First-principles data

With scalar-relativistic ωB97M-V, we obtain for an isolated pair of neutral He and Xe atoms (lowest electronic state found, spin-unrestricted) (remark: unlike r2SCAN's) a net unpaired electron count at an internuclear distance of 0.125 Å of 0.00. With transition-state theory on rev-vdW-DF2 on r²SCAN+rVV10 geometries, we obtain for one HF molecule in amorphous SiO2 network (remark: not checked against measurements; a learned potential made the glass; may hold only below about 10^4 Pa; uncertain by an order of magnitude or more; a real film may be far more permeable; in some cells a lower path may be missing, or one of the path's saddles is unconfirmed, so the barrier may be too low) a log10 permeability in mol/(m s Pa) at 25 °C (dilute-gas limit, median of 5 cells) of -17.8. Calculations on the reaction SiHOCH3* → CH3O* + SiH* on Si-terminated TaSi2(10-12) with harmonic transition-state theory on rev-vdW-DF2 (remark: this method missed its lab check on barriers; the surface itself rearranges) yield a 200 °C forward rate constant, log10(k/s⁻¹) of 10.7, a 300 °C forward rate constant, log10(k/s⁻¹) of 11.0 and a 400 °C forward rate constant, log10(k/s⁻¹) of 11.2. Calculations on the decomposition of surface-bound CF2O to surface-bound CFO and fluorine adatom on Co(0001) with rev-vdW-DF2 yield a breaking C-F bond distance at the TS of 1.66 Å, a rigid-slab imaginary frequency at the first-order saddle point, given as a positive number of 217 cm-1, a net atomic Bader charges summed over the adsorbate in the transition state of -0.96 e and a ZPE correction to Ea,fwd of -0.03 eV. With ωB97M-V without VV10//ωB97X-D3(BJ), we obtain for gaseous CaBr (name: calcium monobromide) a dipole moment of 4.35 D. With harmonic transition-state theory on RPBE//rev-vdW-DF2, we obtain for cyclo[CH2CH2CHCHCH]* → CpH* + H* on Mo(110) a 200 °C forward rate constant, log10(k/s⁻¹) of 10.8, a 300 °C forward rate constant, log10(k/s⁻¹) of 11.1, a 400 °C forward rate constant, log10(k/s⁻¹) of 11.4 and a base-10 logarithm of the per-site reverse rate constant in s⁻¹ at 300 °C and unit coverages of 6.6. With r2SCAN, we obtain for an O atom (bonded to 2 Ga and 1 Zn; 3.38 Å from the defect) at an O vacancy (charge +2; the missing O was bonded to 1 Ga and 3 Zn; nearest metals Zn at 2.3 Å, Zn at 2.4 Å, Ga at 2.7 Å, Zn at 2.7 Å and Zn at 3.2 Å) in amorphous Ga-Zn oxide (Ga:Zn = 1:5) (remark: such values missed their lab check; a learned potential made the glass) a ¹⁷O quadrupole coupling C_Q (eQV_zz/h) of 5.55 MHz and an asymmetry ηQ of the quadrupole coupling tensor of 0.39. Calculations on an unsaturated bond on a Ge atom bonded to three other Ge atoms, close to the interface of Al2O3 on Ge(001) (0.7 Å into the Ge from interface 1, the upper (001) face of Ge against Al2O3, total charge +1, reaction: among the atoms of Ge-H + H in a bond of the channel, a step that breaks Ge-Ge, Ge-H, Ge-O and Ge-H and forms Ge-Ge, Ge-O and O-H) with r²SCAN + harmonic transition-state theory (remark: one path at one site in one model; a more direct path may be much lower; more than one step, with one saddle converged; only H's modes are counted, with one too many at the saddle; no tunnelling; not checked against measurements) yield a KIE (kH/kD) of the reverse reaction at 125 °C of 2.9 and a KIE (kH/kD) of the reverse reaction at 400 °C of 1.8.